First-principles data

Ge2 La1 Mn1 Ti1 (I-4m2), (100) facet, 8.1 Å thick layer / r2SCAN (remark: doubtful: it includes the strain energy of another functional's geometry) / E<sub>surf</sub>: 1.59 J m⁻²
As1 Cd6 S2 Se5 Zn2 (Pm), near pair / PBEsol (remark: doubtful) / net magnetic moment of the simulation cell (spin only): 0.158 Bohr magnetons / maximum site-projected spin moment: 0.033 Bohr magnetons / binding energy E<sub>b</sub> of the defect pair (negative for attraction): -0.278 eV
In6 N2 P3 Sb1 (Pm), tellurium-for-phosphorus substitution (site 2 of 3), on 1 of 6 sublattice sites / r2SCAN / ΔE<sub>sub</sub>: 0.32 eV
Cs2 Se3 Zr1 (Cmcm), niobium-for-zirconium substitution, on 1 of 4 sublattice sites / HISS / computed largest eigenvalue gap in the neighborhood of the Fermi level: 2.020 eV / computed gap between the highest occupied and lowest unoccupied levels: 2.020 eV / net magnetic moment of the simulation cell (spin only): 1 Bohr magnetons / maximum site-projected spin moment: 0.717 Bohr magnetons
Cu2 Ta3 (I4/mmm) / LDA / DOS near E<sub>F</sub> (about ±0.4 eV): 0.578 states/eV per atom
Ca1 Co1 P2 Rh1 (I-4m2) / PET-OMat-S (machine-learned potential) / volume: 15.1 Å³ per atom
Rh2 Sr1 (P6<sub>3</sub>/mmc) / HISS / DOS near E<sub>F</sub> (about ±0.4 eV): 0.570 states/eV per atom
B4 Fe1 Ta1 (P6/mmm), (11-20) facet, 6.2 Å thick layer / r2SCAN+rVV10 / computed VBM–CBM gap: 0.00 eV
N5 Nb3 Ti2 (C2/m) / BLYP / DOS near E<sub>F</sub> (about ±0.2 eV): 0.444 states/eV per atom
Fe1 Mn2 Ni3 Pd2 (P2/m) / optB86b-vdW (remark: not the ground state) / magnetic moment per atom: 1.61 Bohr magnetons per atom
titanium trisulfide (P2<sub>1</sub>/m), hafnium-for-titanium substitution, on 1 of 8 sublattice sites / rev-vdW-DF2 / ΔE<sub>sub</sub>: -0.74 eV
ordered Sr<sub>0.75</sub>Ca<sub>0.25</sub>O (Pm-3m) / PBEsol / enthalpy of formation: -2.86 eV/atom
Li1 O2 Rb1 Zn1 (C2/m) / PBEsol / harmonic mean of the directional hole effective masses: 1.358 m_e / arithmetic mean of the Voigt and Reuss shear moduli: 30.67 GPa / VRH Young's modulus: 78.77 GPa / Poisson's ratio (Hill): 0.284 / polycrystalline longitudinal elastic wave velocity v<sub>l</sub>: 4.662 km/s
Al2 N6 Sc3 Y1 (C2/m), neutral aluminum-on-scandium antisite (site 2 of 2), 36-atom supercell, elemental reference states / rev-vdW-DF2 (remark: doubtful: it includes the strain energy of another functional's geometry) / formation energy E<sub>f</sub>: 2.13 eV
Ba3 Ge16 Ir4 (Fmmm), neutral vacancy on the germanium sublattice (site 4 of 4), 46-atom supercell, elemental reference states / rev-vdW-DF2 (remark: doubtful: it includes the strain energy of another functional's geometry) / formation energy E<sub>f</sub>: 1.40 eV
In2 Pt1 Sc1 (Cmcm), (001) facet, 11.4 Å thick layer / r2SCAN / computed VBM–CBM gap: 0.00 eV
Ca1 Ni2 (P6<sub>3</sub>/mmc), (10-10) facet, 4.3 Å thick layer / r2SCAN (remark: doubtful) / E<sub>surf</sub>: 0.99 J m⁻²
Al6 Nb1 Rh3 W2 (Cmmm) / HSE06 / computed VBM–CBM gap: 0.00 eV
Cu1 Ga3 Pd4 Y2 (C222), lithium-for-palladium substitution (site 2 of 3), on 1 of 12 sublattice sites / HSE06 / DOS near E<sub>F</sub> (about ±0.4 eV): 0.422 states/eV per atom
lithium thioantimonate (I-42m), tungsten-for-antimony substitution, on 1 of 8 sublattice sites / r2SCAN / net magnetic moment of the simulation cell (spin only): 1 Bohr magnetons / maximum site-projected spin moment: 0.525 Bohr magnetons
L12 TiRh<sub>3</sub>, (111) facet, 6.6 Å thick layer / r2SCAN / mean NN distance: 2.624 Å / film thickness measured between the outermost atomic centers: 4.306 Å / shortest interatomic distance: 2.591 Å
Ga1 Ni1 Sc2 (P4/mmm) / r2SCAN / DOS near E<sub>F</sub> (about ±0.4 eV): 0.580 states/eV per atom
ordered ZnCl<sub>1.5</sub>Br<sub>0.5</sub> (Pmm2), antimony-for-zinc substitution (next to 2 Br and 2 Cl), on 1 of 8 sublattice sites / r2SCAN+D3(BJ) / net magnetic moment of the simulation cell (spin only): 1 Bohr magnetons / maximum site-projected spin moment: 0.406 Bohr magnetons
Au2 Ni1 Zn1, thin (110)-oriented layer, around 8 angstroms thick, outermost gold swapped out for silver / TM / vacuum work function: 4.53 eV
MgSc2SnO6 (R3), Zn substituting for Mg, 1 in 4 / LDA / computed largest eigenvalue gap in the neighborhood of the Fermi level: 3.527 eV / computed gap between the highest occupied and lowest unoccupied levels: 3.527 eV
Ca2LaIr (Pnma) / vdW-DF-cx / computed VBM–CBM gap: 0.00 eV
Ge1 Hf1 (Cmcm), (110) facet, 10.4 Å thick layer / HSE06 / DOS near E<sub>F</sub> (about ±0.2 eV): 0.352 states/eV per atom
Co7 Ge6 Zr4 (Im-3m), neutral germanium-on-cobalt antisite (6-fold site), supercell of 34 atoms / HSE06 / DOS near E<sub>F</sub> (about ±0.4 eV): 0.512 states/eV per atom
Co1 Ru1 Si2 Sr2 (P-4m2) / r2SCAN+rVV10 / volume: 23.8 Å³ per atom
Ag2 O6 P1 V1 (C2/m), hafnium-for-vanadium substitution, on 1 of 4 sublattice sites / vdW-DF-C09 / net magnetic moment of the simulation cell (spin only): 0.997 Bohr magnetons / maximum site-projected spin moment: 0.292 Bohr magnetons
Ge1 Si5 V1 W2 (I4mm) / PBEsol / enthalpy of formation: -0.42 eV/atom
Cd1 Mg1 Se3 Zn1 (Imm2) / PBEsol / computed VBM–CBM gap: 1.23 eV